PBE gives In2AlBN4 [Cm] an average In-site bond length (4 nearest neighbors) of 2.148 Å. PBE predicts that NbInBi [Cc] has an average In-site bond length (4 nearest neighbors) of 2.996 Å.